Simulation summary

Formula; Case; Theory; d(Si-N) of the new bond, product [Å]
β-Si₃N₄(0001) terminated with 6.0 NH₂ and 6.0 NH groups per nm²; "reaction N-SiH2Cl* + NH3 → N-SiH2(NH2)* + HCl (co-reactant's ligand exchange; following N-H* + SiH2Cl2 → N-SiH2Cl* + HCl; the grafted Si is bonded to one NH of the surface), periodic surface cell, 1.50 nm²"; r²SCAN+rVV10; 1.73